Task: estimate the r2SCAN+SOC result for the Zr₅NbC₅(100) surface (space group C2/m) (9.8 Å film).
Answer: WF 3.26 eV

Task: estimate the r2SCAN meta-GGA result for the Zr₃SiO(100) surface (space group Cmcm) (5.2 Å film).
Answer: DOS within ~0.2 eV of EF 0.560 states/eV per atom

Task: estimate the r2SCAN meta-GGA result for Al replacing Ge (AlGe) (next to 1 Ge and 3 Sn) in Sn₅Ge₄Si₃ (space group P3m1) (1 in 12).
Answer: cell length a 4.206 Å, lattice parameter c 21.10 Å, ⟨d⟩ from the doped site to its 4 NNs 2.584 Å and volumetric strain based on volume per atom -0.214 %

Q: What does DFT (PBEsol) give for RuIrO₄ (space group I4₁md)?
A: The DOS within ~0.4 eV of EF is 0.485 states/eV per atom, the G_Hill is 103.6 GPa, the Hill-averaged Young's modulus is 277.9 GPa, the c11 is 533.3 GPa, the c12 is 71.84 GPa and the c13 is 212.6 GPa.